r2SCAN run on Cr1 Se8 V4 (No. 216) finished: cell volume per atom = 21.2 A^3/atom
r²SCAN+rVV10 run on Br5 Li1 Pu1 (No. 15) finished: cell volume per atom = 33.3 A^3/atom
r²SCAN+U+rVV10 run on Br6 I2 Tl3 W1 (No. 2) finished: cell volume per atom = 35.4 A^3/atom
r²SCAN+U run on NiFeCrO4 (P21) finished: cell volume per atom = 10.5 A^3/atom
r2SCAN run on N1 Nb3 Ta1 (No. 10) finished: cell volume per atom = 15.6 A^3/atom
r2SCAN run on Hf1 Li2 O4 Rb2 (No. 12) finished: cell volume per atom = 13.7 A^3/atom
r2SCAN run on BaLa2Mn6Si6 (I4/mmm) finished: cell volume per atom = 19.5 A^3/atom
r²SCAN+U run on C4 Co3 O12 Pb1 (No. 155) finished: cell volume per atom = 10.7 A^3/atom
r2SCAN run on Au1 Ba1 Ca2 Sr1 (No. 123) finished: cell volume per atom = 44.6 A^3/atom
r2SCAN run on Cu6TiVSe8 (P-4m2) finished: cell volume per atom = 22.2 A^3/atom
r2SCAN run on HfCrGa2 (Pnma) finished: cell volume per atom = 16.4 A^3/atom
r2SCAN run on Ta3C2As (P63/mmc) finished: cell volume per atom = 13.0 A^3/atom